Calculated properties

PBEsol on HSE06 geometries run on monoclinic HfO2, C_O-Ba_Hf associate, charge +1, spin 1/2, on the O site with 3 Hf at a mean 2.08 Å, about C1 symmetry, nucleus: Hf with 7 O at 2.03 to 2.24 Å and 1 C at 2.46 Å, 2.46 Å from the atom with the most spin (remark: this charge is never the stable one) finished: net spin on the atom (in its Voronoi cell) = 0.056 electrons
PBEsol on HSE06 geometries run on zinc blende SiGe, V_Si-Ga_Si associate, an ordered alloy, charge 0, spin 1/2, about C1 symmetry, nucleus: Si with 4 Ge at 2.39 to 2.43 Å, 5.95 Å from the atom with the most spin finished: net spin on the atom (in its Voronoi cell) = 0.035 electrons
DD-PBE0 on HSE06 geometries run on A-type La2O3, V_O-Al_La associate, charge -1, spin 1/2, on the O site with 4 La at a mean 2.39 Å, about Cs symmetry, nucleus: La with 7 O at 2.36 to 2.77 Å, 4.01 Å from the atom with the most spin, mean of 2 alike finished: net spin on the atom (in its Voronoi cell) = 0.003 electrons
r²SCAN on HSE06 geometries run on monoclinic Ga2O3, H_i-Li_Ga associate, charge 0, spin 1/2, on the Ga site with 4 O at a mean 1.84 Å, about C1 symmetry, nucleus: Ga with 6 O at 1.92 to 2.08 Å, 2.0 Å from the atom with the most spin finished: net spin on the atom (in its Voronoi cell) = -0.007 electrons
PBEsol on HSE06 geometries run on zircon-type HfSiO4, Y_Hf-F_O associate, charge -1, spin 1/2, about Cs symmetry, nucleus: Si with 3 O at 1.63 to 1.64 Å and 1 F at 1.95 Å, with the most spin (remark: this charge is never the stable one) finished: net spin on the atom (in its Voronoi cell) = 0.378 electrons
HSE06 run on HfZrO4 (Pc, #7), Si_Hf-C_O associate, polar orthorhombic phase, Hf and Zr in alternate (001) planes, charge +1, spin 1/2, on the O site with 2 Hf and 1 Zr at a mean 2.11 Å, about C1 symmetry, nucleus: Si with 3 O at 1.65 to 1.70 Å and 1 C at 1.85 Å, part of the defect, 1.85 Å from the atom with the most spin finished: net spin on the atom (in its Voronoi cell) = 0.028 electrons, net s spin on the atom (in its PAW sphere) = -0.005 electrons, net p spin on the atom (in its PAW sphere) = 0.001 electrons, net d spin on the atom (in its PAW sphere) = 0.011 electrons
PBEsol on HSE06 geometries run on α-quartz SiO2 (P3_221, #154), Sn_Si-Al_Si associate, charge 0, spin 1/2, about C1 symmetry, nucleus: Si with 4 O at 1.59 to 1.62 Å, 3.34 Å from the atom with the most spin (remark: HSE06, which gave the structure, may spread the hole too far) finished: net spin on the atom (in its Voronoi cell) = -0.001 electrons
r²SCAN on HSE06 geometries run on antiferrodistortive SrTiO3, H_i-Al_Ti associate, charge +1, spin 1/2, about C1 symmetry, nucleus: Sr with 1 H at 2.44 Å and 11 O at 2.54 to 2.87 Å, 2.85 Å from the atom with the most spin (remark: some of the distortion may be the host's own) finished: net spin on the atom (in its Voronoi cell) = -0.004 electrons
DD-PBE0 on HSE06 geometries run on 4H-SiC, Ag_Si, 4H polytype, charge -1, spin 1, on the hexagonal site of Si, about C3v symmetry, nucleus: Si with 4 C at 1.84 to 1.90 Å, 1.84 Å from the atom with the most spin, mean of 6 alike finished: net spin on the atom (in its Voronoi cell) = 0.016 electrons
r²SCAN on HSE06 geometries run on 2H-AlN, Mg_Al-Be_Al associate, charge -1, spin 1/2, about Cs symmetry, nucleus: Al with 4 N at 1.87 to 1.92 Å, 2.79 Å from the atom with the most spin finished: net spin on the atom (in its Voronoi cell) = -0.005 electrons
HSE06 run on α-quartz GeO2, V_O-Y_Ge associate, charge 0, spin 1/2, about C1 symmetry, nucleus: Y with 6 O at 2.07 to 3.01 Å, part of the defect, 3.47 Å from the atom with the most spin (remark: this charge is never the stable one) finished: net spin on the atom (in its Voronoi cell) = 0.002 electrons, net s spin on the atom (in its PAW sphere) = 0.001 electrons, net p spin on the atom (in its PAW sphere) = 0.001 electrons, net d spin on the atom (in its PAW sphere) = 0.001 electrons
PBEsol on HSE06 geometries run on alpha-Al2O3 (R-3c, #167), Si_Al-C_Al associate, charge +1, spin 1/2, about C3 symmetry, nucleus: Si with 6 O at 1.77 to 1.87 Å, part of the defect, 3.58 Å from the atom with the most spin finished: net spin on the atom (in its Voronoi cell) = 0.000 electrons